Calculated properties

When ScCu2Si2 (I4/mmm) is calculated with r2SCAN, the DOS within ~0.4 eV of E$_{F}$ is 0.233 states/eV per atom. When a Cd substitutional on Al (CdAl) in Al2 In2 N5 Sc1 (Imm2, #44) (on 1 of 10 sublattice sites) is calculated with PBEsol, the net magnetic moment of the simulation cell (spin only) is 1 Bohr magnetons and the maximum site-projected spin moment is 0.276 Bohr magnetons. We ran r2SCAN on MnCoGe (P-62m) (remark: doubtful: it relaxed to a cell whose proportions differ from the given one's by over 8%) and found that its bulk modulus K is 140 GPa. When La2PtSe (P63/mmc) is calculated with r2SCAN, the length of lattice vector a is 4.189 angstrom, the c-axis length is 15.20 angstrom, the D$_{calc}$ is 7.932 g/cm³, the avg. NN distance r$_{NN}$ is 3.022 angstrom and the minimum nearest-neighbour distance is 2.964 angstrom.